Computed values

Q: What does rVV10 give for C28F14S2 (P-1, No. 2) (remark: doubtful)?
A: The electron effective mass m* is 5.09 m0.